Calculated properties

N at the bcc Mo Σ19(116)[11̄0] STGB, segregant areal density 1.63 nm^-2 by r2SCAN meta-GGA (remark: this method missed its lab check) => segregation energy from its most stable site in bulk Mo (negative if bound) (most stable site) -2.09 eV